{"formula": "Zn3SSeTe", "sg": "Cm", "xc": "PBEsol", "remark": "doubtful", "m_h* (harmonic average over directions) [mₑ]": 0.236}
{"formula": "Zr2Co2Ag", "sg": "Immm", "case": "+0.75% biaxial strain in the (001) plane", "xc": "r2SCAN", "density of states within about 0.2 eV of the Fermi energy [states/eV per atom]": 0.560, "spin polarisation of the electronic states near the Fermi level [%]": -2.34, "max. atomic spin moment m_s [μ_B]": 0.953, "E_strain [meV per atom]": 1.264, "⟨σ_∥⟩ (tension positive) [GPa]": 1.602}
{"formula": "LaIn2BiTeS3", "sg": "Pm", "xc": "PBEsol", "mean atomic volume [Å3/atom]": 28.5}
{"formula": "Ag1 Al1 O1 S3 Zn2", "sg": "Cm", "xc": "PBEsol", "mean atomic volume [Å3/atom]": 17.7}